{"compound": "cubic thallium monosulfide", "space_group": "Fm-3m", "system": "partner: SrTiO3(001), face: (1 0 0)", "method": "r²SCAN with HSE06's edges", "ΦBn on SrTiO3(001) (r2SCAN, HSE06 band edges) [eV]": 1.04, "ΦBp on SrTiO3(001) (r2SCAN, HSE06 band edges) [eV]": 2.30}